Computed values

crystal, symmetry, system, theory, remark, magnetic moment [μB per atom]
Co3Si, No. 225, -, DFT (LDA), -, 0.83
sodium hexafluoroiridate(IV) (Na2IrF6), No. 162, -, PBEsol+SOC, -, 0.03
manganese ditelluride (MnTe2), No. 64, +1.6% (001) biaxial strain, rev-vdW-DF2, -, 0.95
Co5Si, No. 65, in the ferromagnetic phase, AM05, -, 0.87
TaMn3Pd12, No. 123, -, DFT-PBEsol, -, 0.83
Ni2AuZn, No. 123, at 2.5 GPa, DFT (LDA), -, 0.09
Sc4CoCu3, P4/mmm, -, DFT (LDA), doubtful, 0.00
FeCo3Ni, No. 11, at the lattice parameters of FeCo3Pt, DFT-PBEsol, -, 1.67